compound & symmetry & case & functional & remark & surface energy σ [J m-2] \\
\hline
K$_2$NiP (potassium nickel phosphide) & Cmcm & (100) surface plane & r2SCAN & - & 0.28 \\
FeGa & P4/mmm & (110) surface & r2SCAN & - & 1.45 \\
Cr$_9$Ga$_2$Si (chromium gallium silicide) & P4$_2$/mmc & (102) surface plane & r2SCAN & - & 1.97 \\
VCrMn$_4$Co$_6$B$_6$(20$\bar{1}$) surface & Pm & - & r2SCAN & - & 2.92 \\
Sc$_5$Co$_4$Pd$_6$Al$_4$Sb(101) surface & I$\bar{4}$ & - & r2SCAN & - & 1.62 \\
Ta-Os-Au compound Ta$_{24}$Os$_5$Au$_3$ & Im$\bar{3}$ & (100) surface plane & r2SCAN & - & 2.98 \\
Cs$_{12}$Ag$_2$S$_5$ (cesium silver sulfide) & I4/mmm & (001) surface plane & r2SCAN & - & 0.28 \\
germanium nitride(111) surface & Fddd & - & r2SCAN & may be polar & 1.48 \\